DFT results

## Sc2NS (P6_3/mmc), start: PBEsol
G0W0@PBEsol results
inelastic lifetime τ of 2 eV electrons from PBEsol-based G0W0: 4.2 fs
electron λ_inel (2 eV, G₀W₀ on PBEsol): 1.5 nm
hole lifetime at 2 eV (G0W0 on PBEsol): 23.7 fs
hole λ_inel (2 eV, G₀W₀ on PBEsol): 9.8 nm
electron λ_inel (5 eV, G₀W₀ on PBEsol): 0.3 nm

## Li4Cu3Ge2C6 (P321), spin-orbit: if heavy
r²SCAN results
electrical resistivity of a square nanowire 8 nm wide at room temperature (r2SCAN, with any SOC correction): 23.9 μΩ·cm

## La2YTa2NbO12 (C2/c)
a learned potential, harmonic, on a structure that the potential relaxed and DFT didn't results
lowest Γ-point optical phonon frequency from a machine-learned potential (negative if imaginary): 82 cm⁻¹
MLIP highest zone-center phonon frequency without the non-analytical correction: 817 cm⁻¹
phonon ω_min over cell-doubling q (ML potential, < 0 if imaginary): 45 cm⁻¹
wavenumber of the largest imaginary mode from a machine-learned force field (written as negative, 0 if absent): 0 cm⁻¹
maximum phonon frequency (machine-learning potential): 869 cm⁻¹
average phonon frequency from a machine-learning interatomic potential: 359 cm⁻¹

## chromium diboride (CrB2) (P6_3/mmc), (11-24) surface plane, treated as non-magnetic
r²SCAN results
work function: 4.15 eV
lab value: CrB2 (P6/mmm): work function 3.18 eV (extrapolated to 0 K from linear high-temperature dependence)

## strontium hafnium oxide (SrHfO3) (Pnma)
r²SCAN results
ion-clamped dielectric constant: 4.08
frequency of the lowest Γ-point optical mode: 88 cm⁻¹
ω_max(Γ) with LO–TO splitting: 814 cm⁻¹
average frequency ω_avg of the polar lattice vibrations: 169 cm⁻¹
minimum eigenvalue of the static dielectric tensor: 27.0

## BaLaScZrO6 (Pmc2_1)
r²SCAN results
V/N: 14.1 Å³/atom

## Ag2MgSnTe4 (I-42m)
r²SCAN results
V/N: 33.7 Å³/atom

## Ga2Ge2Se(112) surface (I4_1/amd)
r²SCAN results
work function: 4.75 eV

## CaV2O6 (C2/m), (20-1) surface
r²SCAN results
ionization potential: 8.55 eV

## Co2BeSi (Fm-3m)
r²SCAN results
E_f: -0.49 eV/atom

## Ba3BiN (R-3m)
r2SCAN+rVV10 results
incompressibility: 31 GPa

## PbLa2Ti4O12 (Amm2)
HSE results
theoretical band-gap energy (incl. SOC): 3.48 eV
density: 6.13 g/cm3
formation energy ΔEcp relative to the most competing phases: 32 meV per atom